[r²SCAN] PbGeO4 (space group Cmmm, #65): bulk modulus = 188 GPa
[r²SCAN] YCu2Ga2 (space group I4/mmm, #139): bulk modulus = 103 GPa
[r²SCAN] Mo2ZnN (space group P63/mmc, #194): bulk modulus = 232 GPa
[r²SCAN] Rb2GeF6 (space group P-3m1, #164): bulk modulus = 30 GPa
[PBE] V7B10P2 (space group P-6m2, #187): bulk modulus = 258 GPa
[r²SCAN] orthorhombic MnNiGe (space group Pnma, #62): bulk modulus = 119 GPa
[r²SCAN] KLuCr2O8 (space group I-4, #82): bulk modulus = 95 GPa
[r²SCAN] Ca3Sc5N7 (space group R3m, #160): bulk modulus = 137 GPa